{"formula": "RaSn3Br8", "sg": "No. 166", "xc": "r²SCAN+rVV10", "valence-band separation E_v1 − E_v2 [eV]": 0.09}
{"formula": "Tl2PbBeCl6", "sg": "No. 146", "xc": "r²SCAN+rVV10", "valence-band separation E_v1 − E_v2 [eV]": 0.23}
{"formula": "Li3BiO3", "sg": "No. 2", "xc": "r2SCAN", "valence-band separation E_v1 − E_v2 [eV]": 0.01}
{"formula": "C8H13NO3S", "sg": "P21", "xc": "r²SCAN+rVV10", "valence-band separation E_v1 − E_v2 [eV]": 0.00}